{"compound": "ordered LiTa₀.₅Nb₀.₅O₃", "space_group": "No. 148", "method": "r2SCAN meta-GGA", "hole conductivity effective mass (directional harmonic mean) [m0]": 1.722}
{"compound": "Al₂NbSbO₈", "space_group": "No. 8", "method": "optB88-vdW", "remark": "doubtful", "hole conductivity effective mass (directional harmonic mean) [m0]": 3.699}
{"compound": "PbSr₃F₈", "space_group": "No. 12", "method": "DFT (PBEsol)", "remark": "doubtful", "hole conductivity effective mass (directional harmonic mean) [m0]": 4.913}
{"compound": "ordered Zn₀.₂₅Cd₀.₇₅Se", "space_group": "No. 215", "method": "DFT (PBE)", "hole conductivity effective mass (directional harmonic mean) [m0]": 0.166}
{"compound": "ordered Sn₁.₅Ge₁.₅N₄", "space_group": "No. 6", "system": "+2.25% biaxial strain in the (001) plane", "method": "DFT-LDA", "remark": "doubtful", "hole conductivity effective mass (directional harmonic mean) [m0]": 5.441}
{"compound": "PbZn₃S₄", "space_group": "No. 160", "method": "DFT (PBEsol)", "hole conductivity effective mass (directional harmonic mean) [m0]": 0.603}
{"compound": "Cs4WTeO6", "space_group": "P3", "method": "DFT-LDA", "remark": "doubtful", "hole conductivity effective mass (directional harmonic mean) [m0]": 1.252}
{"compound": "ordered Cs₀.₅K₀.₅Cl", "space_group": "No. 63", "method": "DFT (PBEsol)", "hole conductivity effective mass (directional harmonic mean) [m0]": 2.217, "isotropic shear modulus μ (Hill approximation) [GPa]": 5.36, "isotropic Young's modulus in the Voigt–Reuss–Hill (VRH) scheme [GPa]": 14.43, "Poisson's ratio (Voigt–Reuss–Hill average)": 0.345, "aggregate compressional wave velocity VP [km s⁻¹]": 2.791}
{"compound": "Li₃PS₄", "space_group": "No. 121", "system": "-2% uniaxial strain along [110]", "method": "RPBE+D3", "remark": "doubtful", "hole conductivity effective mass (directional harmonic mean) [m0]": 1.412}
{"compound": "Sc2Se2Te", "space_group": "R3m", "method": "SCAN", "hole conductivity effective mass (directional harmonic mean) [m0]": 0.439}
{"compound": "willemite-II Si₃N₄", "system": "-0.5% biaxial strain in the (111) plane", "method": "DFT (PBE)", "remark": "doubtful", "hole conductivity effective mass (directional harmonic mean) [m0]": 1.341}
{"compound": "BiScO₃", "space_group": "No. 156", "method": "LAK", "hole conductivity effective mass (directional harmonic mean) [m0]": 0.547}
{"compound": "CaZn3O4", "space_group": "Amm2", "method": "r2SCAN meta-GGA", "hole conductivity effective mass (directional harmonic mean) [m0]": 0.824}
{"compound": "ordered PbS₀.₅Se₀.₅", "space_group": "No. 129", "system": "-1.5% biaxial strain in the (001) plane", "method": "r2SCAN meta-GGA", "hole conductivity effective mass (directional harmonic mean) [m0]": 0.136, "strain-induced change in total energy [meV/atom]": 6.234, "average in-plane stress (tensile positive) [GPa]": -2.414}
{"compound": "La2YLuO6", "space_group": "P3m1", "method": "DFT (PBE)", "remark": "doubtful", "hole conductivity effective mass (directional harmonic mean) [m0]": 4.088}
{"compound": "NaAlSi₂O₆ jadeite", "system": "+1.5% biaxial strain in the (001) plane, other dimensions held", "method": "r2SCAN meta-GGA", "hole conductivity effective mass (directional harmonic mean) [m0]": 2.524, "strain-induced change in total energy [meV/atom]": 4.198, "average in-plane stress (tensile positive) [GPa]": 4.738}
{"compound": "PbCaZr₂O₆", "space_group": "No. 123", "method": "LAK", "remark": "doubtful", "hole conductivity effective mass (directional harmonic mean) [m0]": 1.874}
{"compound": "Sr₂ZrSnO₆", "space_group": "No. 83", "system": "+1% biaxial strain in the (001) plane", "method": "AM05", "hole conductivity effective mass (directional harmonic mean) [m0]": 1.157}
{"compound": "1T-HfS2", "space_group": "P-3m1", "method": "LAK", "hole conductivity effective mass (directional harmonic mean) [m0]": 0.686}
{"compound": "Al5PAs4", "space_group": "R3m", "method": "DFT (PBEsol)", "hole conductivity effective mass (directional harmonic mean) [m0]": 0.273, "isotropic shear modulus μ (Hill approximation) [GPa]": 40.61, "isotropic Young's modulus in the Voigt–Reuss–Hill (VRH) scheme [GPa]": 103.2, "elastic stiffness coefficient c11 [GPa]": 137.1, "elastic stiffness coefficient c12 [GPa]": 48.21}
{"compound": "SiO₂", "space_group": "No. 5", "system": "-1.5% biaxial strain in the (001) plane", "method": "DFT (PBE)", "remark": "doubtful", "hole conductivity effective mass (directional harmonic mean) [m0]": 4.707}
{"compound": "CdMg4O5", "space_group": "I-4m2", "method": "DFT-LDA", "remark": "doubtful", "hole conductivity effective mass (directional harmonic mean) [m0]": 1.369}
{"compound": "In2SeS", "system": "sheet", "method": "DFT (PBE)", "remark": "doubtful", "hole conductivity effective mass (directional harmonic mean) [m0]": 3.524}
{"compound": "CsNiI₃", "space_group": "No. 194", "method": "DFT-LDA", "hole conductivity effective mass (directional harmonic mean) [m0]": 2.982, "largest local spin magnetic moment μ_spin [μ_B]": 1.180}
{"compound": "ScGa₂AlO₆", "space_group": "No. 146", "method": "DFT (PBE)", "remark": "doubtful", "hole conductivity effective mass (directional harmonic mean) [m0]": 2.343}
{"compound": "Cd7HgSe6Te2", "space_group": "Amm2", "method": "PBE+D3", "remark": "doubtful: the gap is so narrow that the bands may be inverted", "hole conductivity effective mass (directional harmonic mean) [m0]": 0.077}
{"compound": "ordered Sn₀.₅Ge₀.₅O₂", "space_group": "No. 13", "method": "DFT (PBEsol)", "remark": "doubtful", "hole conductivity effective mass (directional harmonic mean) [m0]": 2.059}
{"compound": "ordered Ga₀.₅Al₀.₅N", "space_group": "No. 31", "method": "DFT (PBE)", "hole conductivity effective mass (directional harmonic mean) [m0]": 0.605}
{"compound": "TiSi6C7", "space_group": "R3m", "system": "+1.5% uniaxial strain along [0001]", "method": "rSCAN", "hole conductivity effective mass (directional harmonic mean) [m0]": 0.766}
{"compound": "ordered Mg₀.₂₅Cd₀.₃₇₅Hg₀.₃₇₅Se", "space_group": "No. 16", "method": "GLLB-SC", "hole conductivity effective mass (directional harmonic mean) [m0]": 0.253}
{"compound": "Pb₃Ti₂SnO₉", "space_group": "No. 8", "system": "-0.75% biaxial strain in the (001) plane", "method": "DFT (PBE)", "hole conductivity effective mass (directional harmonic mean) [m0]": 0.657, "strain-induced change in total energy [meV/atom]": 1.024, "average in-plane stress (tensile positive) [GPa]": -1.234}
{"compound": "CaF2", "space_group": "Fm-3m", "system": "+2.25% shear strain between [001] and [110]", "method": "DFT (PBEsol)", "remark": "doubtful", "hole conductivity effective mass (directional harmonic mean) [m0]": 1.903}